DFT results

Compound	Space group	System	Theory	Result
SrTiPt2Ga2	Imm2	at 0.5 GPa	DFT-PBE	longest distance from Sr to its first shell of neighbours 3.841 Å; change in volume -0.598 %
GaAl₂ScO₆	#146	applied [1-100]–[0001] shear of +2.25%	MACE-MPA-0 (machine-learned potential)	energy relative to the unstrained cell 1.392 meV/atom; shear stress 2.018 GPa